compound  case  theory  remark  result
wz-Al$_{0.67}$Sc$_{0.33}$N with a cation-site Ga concentration of 8.33%  (0001) film biaxially strained by 0%, one Al$_{28}$Sc$_{16}$Ga$_{4}$N$_{48}$ SQS, P reversal in 48 f.u., lowest path found, path unconstrained  r2SCAN+rVV10  not checked against measurements  switching barrier 67.6 meV per formula unit
vacancy-compensated Mg-doped Pca2₁ Hf$_{0.5}$Zr$_{0.5}$O$_{2}$, Mg on 3.12% of cation sites and vacancies on 1.56% of O sites  uniform switching through the tetragonal structure, (001) film, ε$_{biax}$ = -2%, one quasirandom Zr$_{16}$Hf$_{15}$MgO$_{63}$ cell  PBEsol  not checked against measurements  switching barrier 47.3 meV per formula unit; energy of the reversed state relative to the start, with the dopants left in place 11.5 meV per formula unit; spontaneous polarization (half the charge switched along c) 55.9 μC/cm²
wurtzite Ga0.75Sc0.25N with O on 12.5% of the anion sites and compensating vacancies on 4.17% of the cation sites  stress-free, one quasi-random Ga34Sc12N42O6 cell, lowest unconstrained path found for polarization reversal in 48 formula units  LDA  not checked against measurements  switching barrier 82.4 meV per formula unit
charge-compensated wurtzite Ga$_{0.75}$Sc$_{0.25}$N with 2.08% of the cation sites and 2.08% of the N sites vacant  no applied stress, one quasirandom Ga$_{35}$Sc$_{12}$N$_{47}$ supercell, lowest-energy route found for polarity inversion of 48 f.u., path unconstrained  r2SCAN+rVV10  not checked against measurements  switching barrier 88.2 meV per formula unit
ZrO$_{2}$ in the polar orthorhombic Pca2₁ phase with Y on 6.25% of the cation sublattice, layered by filling adjacent cation planes ⊥ b in turn, and charge-compensating vacancies on 1.56% of O sites  stress: 0, cell: Zr$_{30}$Y$_{2}$O$_{63}$, polarization switching: homogeneous, path: via tetragonal  LDA  not checked against measurements  switching barrier 20.8 meV per formula unit; energy of the reversed state relative to the start, with the dopants left in place 4.2 meV per formula unit
HfO$_{2}$ in the polar orthorhombic Pca2_1 phase  (001) film, biaxial strain ε = -1%, uniform switching, tetragonal pathway  r2SCAN+rVV10  not checked against measurements  switching barrier 89.5 meV per formula unit; spontaneous polarization (half the charge switched along c) 57.2 μC/cm²
polar orthorhombic (Pca21) HfO2 with Sr on 3.12% of the cation sites and compensating vacancies on 1.56% of the O sites  (111) film at +3% biaxial strain, one quasi-random Hf31SrO63 cell, lowest unconstrained path found for polarization reversal in 32 formula units  LDA  not checked against measurements; the path passes a structure below both polar states  switching barrier 16.4 meV per formula unit
wz-Al$_{0.75}$Sc$_{0.25}$N with a cation-site Lu concentration of 4.17%  no applied stress, one quasirandom Al$_{34}$Sc$_{12}$Lu$_{2}$N$_{48}$ supercell, lowest-energy route found for polarity inversion of 48 f.u., path unconstrained  HSE06 on r2SCAN+rVV10 geometries  not checked against measurements  switching barrier 67.7 meV per formula unit
wz-AlN with a cation-site Y concentration of 16.7%  (0001) film, 0% biaxial strain, Al$_{40}$Y$_{8}$N$_{48}$ SQS cell, homogeneous polarization switching via the h-BN-like structure  r2SCAN+rVV10  not checked against measurements  switching barrier 399.2 meV per formula unit; energy of the reversed state relative to the start, with the dopants left in place 5.3 meV per formula unit
orthorhombic Pca2_1 Hf$_{0.5}$Zr$_{0.5}$O$_{2}$ with Ga and Sc on 3.12% and 3.12% of the cation sites and compensating V_O on 1.56% of the O sites  no applied stress, one quasirandom Hf$_{15}$Zr$_{15}$GaScO$_{63}$ supercell, lowest-energy route found for polarity inversion of 32 f.u., path unconstrained  PBEsol  not checked against measurements  switching barrier 42.6 meV per formula unit
(Ca, Hf)-codoped w-GaN with Ca on 4.17% and Hf on 4.17% of cation sites  stress-free, one Ga$_{44}$Ca$_{2}$Hf$_{2}$N$_{48}$ SQS, homogeneous ferroelectric reversal along the path through the layered-hexagonal nonpolar reference  HSE06 on r2SCAN+rVV10 geometries  not checked against measurements  switching barrier 414.9 meV per formula unit
vacancy-compensated Gd-doped Pca2₁ Hf$_{0.5}$Zr$_{0.5}$O$_{2}$, Gd on 6.25% of cation sites and vacancies on 1.56% of O sites  uniform switching through the tetragonal structure, (001) film, ε$_{biax}$ = -1%, one quasirandom Hf$_{15}$Zr$_{15}$Gd$_{2}$O$_{63}$ cell  PBEsol  not checked against measurements  switching barrier 43.9 meV per formula unit; energy of the reversed state relative to the start, with the dopants left in place 20.5 meV per formula unit; spontaneous polarization (half the charge switched along c) 51.7 μC/cm²
cerium-doped ZrO$_{2}$ in the polar Pca2_1 phase, Ce on 6.25% of cation sites  zero external stress, one special quasi-random Zr$_{30}$Ce$_{2}$O$_{64}$ cell, domain-wall-free switching with interchange of the spacer and polar layers  LDA  not checked against measurements  switching barrier 26.6 meV per formula unit; energy of the reversed state relative to the start, with the dopants left in place 0.0 meV per formula unit; spontaneous polarization (half the charge switched along c) 53.2 μC/cm²
wurtzite ZnO with Mg on 50% of the cation sites  (0001) film at +1% biaxial strain, one quasi-random Zn24Mg24O48 cell, lowest unconstrained path found for polarization reversal in 48 formula units  LDA  not checked against measurements  switching barrier 53.7 meV per formula unit
vacancy-compensated Mg-doped Pca2₁ ZrO$_{2}$, Mg on 3.12% of cation sites and vacancies on 1.56% of O sites  (111) thin film, in-plane biaxial strain -1%, one Zr$_{31}$MgO$_{63}$ quasirandom supercell, homogeneous ferroelectric switching along the polar/spacer layer-exchange path  r2SCAN+rVV10  not checked against measurements  switching barrier 42.9 meV per formula unit; energy of the reversed state relative to the start, with the dopants left in place 22.9 meV per formula unit; spontaneous polarization (half the charge switched along c) 52.1 μC/cm²; spontaneous polarization (normal to the film) 30.7 μC/cm²
polar orthorhombic (Pca21) Hf0.5Zr0.5O2 with Y on 12.5% of the cation sites and Nb on 12.5% of the cation sites  stress-free, one quasi-random Hf12Zr12Y4Nb4O64 cell, uniform polarization reversal with the polar and spacer layers swapping roles  HSE06 on r2SCAN+rVV10 geometries  not checked against measurements; may be too low, as this method's own top may lie elsewhere; another path to the same state is lower  switching barrier 23.5 meV per formula unit